DFT results

crystal; symmetry; method; bulk elastic modulus [GPa]
BaAu₃Ni₂; P6/mmm, No. 191; SevenNet-0 (machine-learned potential); 114
Pb₅Se₇; C2/m, No. 12; PET-OMat-S (machine-learned potential); 30